Computed values

compound & space group & theory & result \\
\hline
monoclinic HgAu2Se2 & C2/m & r2SCAN+rVV10 & first-step gravimetric O2 capacity 3.5 % \\
Rb4Ni3PtF12 & P4/mmm & r2SCAN linear response, Monte Carlo & antiferromagnetic ordering temperature T_N from linear-response exchange parameters 403 K \\
ZnCo2Se4 & Fd-3m & r²SCAN & net magnetization 0.00 μ_B/atom \\
hexagonal Sc3Hf3CoGa2 & P-62m & GGA-PBE & density 8.04 g/cm3; energy above the convex hull of competing phases 27 meV per atom; cohesive energy (E_coh) 5.04 eV atom⁻¹; DOS(EF) 1.48 per eV per atom \\